First-principles data

formula & symmetry & case & method & DOS within ~0.2 eV of E$_F$ [states/eV per atom] \\
\hline
Hf$_4$CN$_2$ & I$\bar{4}$m2 & -1.5% [110] uniaxial strain & WC & 0.559 \\